First-principles data

DFT-r2SCAN run on Eu2VMoO8 (I-4) finished: magnetic moment per atom = 1.08 μB/atom
DFT-r2SCAN run on tetragonal MgSnMoO6 (#102) finished: single-crystal elastic constant C11 = 228 GPa, single-crystal elastic constant C12 = 154 GPa, single-crystal elastic constant C13 = 108 GPa, single-crystal elastic constant C33 = 371 GPa, single-crystal elastic constant C44 = 77.5 GPa, single-crystal elastic constant C66 = 178 GPa